* Co in the core of the Σ13 (320)[001] STGB in FCC Cu, substituting for Cu, 1.45 solute atoms per nm²: r²SCAN + Landauer transport (remark: this method missed its lab check on pure metals' clean boundaries; the solute hardly binds there; the solute's site lies off the boundary plane; the functionals differ widely on the added resistance; what a magnetic solute adds depends strongly on the functional; may not be converged) specific resistance of one spin channel alone (spin up) 0.240 fΩ m², specific resistance of one spin channel alone (spin down) 0.296 fΩ m²